Computed values

When pyrochlore Dy₂V₂O₇ is calculated with r2SCAN, the density is 7.18 g/cm³, the energy above competing phases is 55 meV/atom and the states at Fermi level is 0.08 per eV per atom. We ran r2SCAN on Sr2NiWO6 [P21/c] and found that its density is 6.99 g/cm³ and its energy above competing phases is -35 meV/atom. In the lab, Sr2NiWO6 (tetragonal double perovskite, I4/m) shows a density of 6.97 g/cm³ (powder, nanostructure, 292 K, X-ray density, nanocrystalline, 49 nm crystallites, XRD Rietveld refinement).